{"compound": "interstitial O near the SiO2/4H-SiC interfaces on both polar faces", "system": "2.2 Å into the 4H-SiC from interface 2, the C face, (000-1), of 4H-SiC against SiO2, bonded to 3 Si at charge +2, bonded to 1 C + 2 Si at charge -2", "method": "DFT-HSE06", "remark": "one site in one model; a metastable level; involves a charge that breaks a bond of the interface's own; this method missed its lab check", "transition level above valence band of amorphous SiO2 (-1/-2) [eV]": 5.34, "transition level below conduction band of amorphous SiO2 (-1/-2) [eV]": 2.13}
{"compound": "an O vacancy near the interface of orthorhombic HfO2(100) on amorphous SiO2", "system": "5.9 Å into the amorphous SiO2 from interface 2, at a site bonded to 2 Si", "method": "DFT-HSE06", "remark": "one site in one model; a metastable level; this method missed its lab check", "transition level above valence band of amorphous SiO2 (+1/0) [eV]": 1.22, "transition level below conduction band of amorphous SiO2 (+1/0) [eV]": 6.25}